Within LAK + Boltzmann transport with a constant mean free path, fluorite-type PtGa2 in Fm-3m (r2SCAN structure) (remark: not checked against measurements) is found to have a transverse orbital magnetoresistance Δρ/ρ (averaged over three axes, with field times mean free path at 100 T nm) of 0.40 %, a transverse orbital magnetoresistance Δρ/ρ (averaged over three axes, with field times mean free path at 1000 T nm) of 14 %, a longitudinal orbital magnetoresistance Δρ/ρ (averaged over three axes, with field times mean free path at 100 T nm) of 0.38 % and a longitudinal orbital magnetoresistance Δρ/ρ (averaged over three axes, with field times mean free path at 1000 T nm) of 10 %.
the intrinsic stacking fault on (111) in a random zinc-blende In0.5Ga0.5P alloy (without segregation) was studied in HSE06 on r2SCAN geometries (remark: the same calculation in r2SCAN missed its lab check), where its fault energy equals 22.9 mJ/m².